First-principles data

With DFT (r2SCAN), we obtain for Sc6Sn2N (P-3m1) a density of 4.791 g/cm³, a mean distance to the nearest neighbour of 2.415 Å, a lattice constant a of 6.335 Å, a lattice constant c of 5.197 Å and a mean distance from the N site to its 6 nearest neighbours of 2.200 Å.

Calculations on Na2SrSnCl6 (R3) with DFT (LDA) yield a formation energy of -1.91 eV/atom.